Simulation summary

compound & space group & system & theory & result \\
\hline
rhodium(III) oxide hydroxide (RhO(OH)) & Pmn2$_{1}$ & - & r²SCAN & density 6.85 g/cm³; cohesive energy 4.38 eV/atom \\
RuRh$_{3}$Pd$_{6}$ & P3m1 & - & GGA-PBE & energy of formation 0.03 eV/atom \\
CaS$_{2}$O$_{6}$ & R$\bar{3}$m & - & r²SCAN & density 2.11 g/cm³; energy above competing phases 44 meV/atom; cohesive energy 4.69 eV/atom \\
BaSrLaI$_{7}$ & C2/m & - & r2SCAN+rVV10 & energy above competing phases 86 meV/atom \\
Mn$_{3}$Fe$_{2}$B$_{2}$ & C2/c & - & r²SCAN & volume 10.4 Å³/atom \\
LaOS & Cmce & - & HSE & net moment 0.00 μB/atom \\
KAcSn$_{2}$O$_{6}$ & I$\bar{4}$2m & gap: HSE06, wavelength: 589, thickness: 500 & r2SCAN+rVV10 & computed Kane energy of the transition across the least direct gap 0.13 eV \\
Ni$_{2}$GaOF$_{5}$ & Pca2$_{1}$ & - & r2SCAN+U & net moment 0.00 μB/atom \\
Mn$_{7}$O$_{12}$ & C2/m & - & GGA-PBE & largest atomic moment 3.52 μB; magnetisation 0.28 T; lead of parallel spins over the best other order -123 meV per magnetic atom \\
SrSc2ThO6 & P21/m & - & r²SCAN & net moment 0.00 μB/atom \\
Gd$_{2}$PbGe$_{2}$ & P4/mbm & - & r²SCAN & energy of formation -0.73 eV/atom \\
Pd$_{2}$F$_{5}$ & C222$_{1}$ & - & r²SCAN & energy of formation -1.42 eV/atom \\